Computed values

| Crystal | Symmetry | measured | Method | Shear modulus [GPa] | Young's modulus [GPa] | Poisson ratio | Density [g/cm³] | Hydrostatic bulk modulus [GPa] | Universal anisotropy index |
|---|---|---|---|---|---|---|---|---|---|
| monoclinic ordered MgSiAs₀.₅P₁.₅ | C2 | - | r2SCAN | 36.3 | 93.8 | 0.29 | 2.64 | 74.7 | 1.2 |
| K2CuCl3 | Pnma | - | r²SCAN+rVV10 | 13.1 | 33.5 | 0.28 | 2.75 | 25.3 | 0.18 |
| monoclinic BaTi₅O₁₁ | P2₁/c | density 4.58 g/cm³ (monoclinic, calculated from crystal data) | r2SCAN | 71.4 | 183 | 0.28 | 4.55 | 139 | 0.21 |
| La2WC2 | P42/mnm | - | r2SCAN | 63.2 | 162 | 0.28 | 8.87 | 121 | 0.24 |
| La4YSe5 | I4/mmm | - | r²SCAN+rVV10 | 34.3 | 89.7 | 0.31 | 6.33 | 77.7 | 3.9 |
| tetragonal TaPd | P4/nmm | - | r2SCAN | 78.3 | 210 | 0.34 | 14.6 | 221 | 1.8 |
| tetragonal SrLa₂AlO | P4/mmm | - | r²SCAN+rVV10 | 41.2 | 102 | 0.23 | 5.27 | 62.9 | 0.04 |
| monoclinic AgIn | P2₁/m | - | r2SCAN | 15.6 | 43.4 | 0.39 | 8.83 | 61.9 | 2.2 |
| monoclinic Pd₈Si₂Te | C2/m | - | r2SCAN | 44.9 | 122 | 0.36 | 10.1 | 147 | 1.2 |
| Sr2Rh3Ge | R-3m | - | r2SCAN | 44.7 | 118 | 0.32 | 8.11 | 108 | 0.50 |
| CoReO4 | Cmmm | - | r²SCAN+U | 85.0 | 221 | 0.30 | 7.93 | 175 | 1.4 |
| triclinic C₁₉H₁₄NP | P1̄ | - | r²SCAN+rVV10 | 4.1 | 11.0 | 0.33 | 1.34 | 10.7 | 2.1 |